Simulation summary

When monoclinic NiSc2Si in P21/m, #11 is calculated with DFT-r2SCAN (remark: the crystal is unstable), the energy release (−ΔE) on reactive uptake of H2 is 2.64 eV per molecule.
We ran DFT-PBEsol on orthorhombic Ni2Sc6Si in Immm, #71 (species: H2, start: crystal) (remark: the crystal is unstable) and found that its energy release (−ΔE) on reactive uptake of H2 is 3.17 eV per molecule.